With TM, we obtain for a neutral I-on-Mg antisite (site 1 of 2) in Mg2AgO6I (R3) (40-atom cell) a net spin moment of the cell of 1 μB and a largest spin moment on one atom of 0.186 μB.
With r2SCAN+rVV10, we obtain for a cobalt atom occupying a copper lattice site in tetragonal BaCu2O2 (#141) (on 1 of 12 sublattice sites) a net spin moment of the cell of 2 μB and a largest spin moment on one atom of 1.799 μB.
Calculations on a bromine atom occupying a sulfur lattice site (8-fold site) in hexagonal HgRb6S4 (#186) (on 1 of 16 sublattice sites) with LDA (remark: doubtful) yield a net spin moment of the cell of 0.012 μB and a largest spin moment on one atom of 0.001 μB.
With r²SCAN, we obtain for a zirconium atom occupying a molybdenum lattice site in wolframite-type MgMoO4 (#13) (Zr doping level: 25%) a net spin moment of the cell of 2 μB and a largest spin moment on one atom of 0.723 μB.
With r²SCAN, we obtain for Sb substituting for Ge in GeO2 (I-4) (1 in 12) a net spin moment of the cell of 1 μB and a largest spin moment on one atom of 0.227 μB.
With PBEsol, we obtain for a bismuth atom occupying a lithium lattice site in trigonal LiNbO3 (on 1 of 8 sublattice sites) (remark: doubtful: the moment doesn't fit the electron count, so bands are partly filled on this k-mesh) a net spin moment of the cell of 0.666 μB and a largest spin moment on one atom of 0.061 μB.
With PBEsol, we obtain for a neutral native lanthanum interstitial in rhombohedral IrLa6O12 (#148) (38-site supercell) a net spin moment of the cell of 3 μB and a largest spin moment on one atom of 0.774 μB.
Calculations on a silver atom occupying a magnesium lattice site in tetragonal FeMgPd6 (#123) (on 1 of 4 sublattice sites) with HSE06 (remark: doubtful) yield a net spin moment of the cell of 20.22 μB.
Calculations on a copper atom occupying a cadmium lattice site (site 3 of 3) in triclinic Cd3Ga2HfO8 (#1) (on 1 of 6 sublattice sites) with HLE16 yield a net spin moment of the cell of 1 μB and a largest spin moment on one atom of 0.469 μB.
Calculations on an aluminum atom occupying a manganese lattice site in a sheet of CaCl4Mn (on 1 of 6 sublattice sites) with PBEsol yield a net spin moment of the cell of 24 μB and a largest spin moment on one atom of 4.356 μB.
With TM, we obtain for a tantalum atom occupying a cadmium lattice site in CdP2Si chalcopyrite (on 1 of 10 sublattice sites) a net spin moment of the cell of 0.997 μB and a largest spin moment on one atom of 0.498 μB.
Calculations on an iridium atom occupying a calcium lattice site (site 1 of 2) in monoclinic Ca3O8V2 (#12) (on 1 of 12 sublattice sites) with HSE06 yield a net spin moment of the cell of 1 μB and a largest spin moment on one atom of 0.640 μB.
With HSE06, we obtain for a zinc atom occupying a lithium lattice site in tetragonal F6Li2V (#136) (on 1 of 8 sublattice sites) a net spin moment of the cell of 5 μB and a largest spin moment on one atom of 1.531 μB.
With AM05, we obtain for a neutral Cr interstitial in AuInCr4S8 (F-43m) (28-atom cell) a net spin moment of the cell of 28.05 μB and a largest spin moment on one atom of 3.640 μB.
With PBEsol, we obtain for a manganese atom occupying a tungsten lattice site in hexagonal O3W (#191) (Mn doping level: 16.7%) a net spin moment of the cell of 1 μB and a largest spin moment on one atom of 0.965 μB.
Calculations on a sulfur atom occupying an oxygen lattice site in rhombohedral C2FeLiO6 (#148) (on 1 of 24 sublattice sites) with SOGGA (remark: not the ground state) yield a net spin moment of the cell of 20 μB and a largest spin moment on one atom of 4.025 μB.